Calculated properties

threefold-coordinated Ga with a dangling bond, bonded to two As and one O, near the interface of Al2O3 on the cation-terminated In0.5Ga0.5As(001) surface, 0.5 Å into the In0.5Ga0.5As from interface 2, the lower cation-terminated (001) face of In0.5Ga0.5As against Al2O3, total charge -1, reaction: Ga-H → bare Ga + H in a nearby bond | HISS (remark: one path at one site in one model; the bonds that change differ from those named; not checked against measurements) | energy of the initial state relative to the neutral passivated site alone and an electron at the conduction edge of In0.5Ga0.5As 0.76 eV | energy of the transition state relative to the neutral passivated site alone and an electron at the conduction edge of In0.5Ga0.5As 2.29 eV | energy of the final state relative to the neutral passivated site alone and an electron at the conduction edge of In0.5Ga0.5As 1.8 eV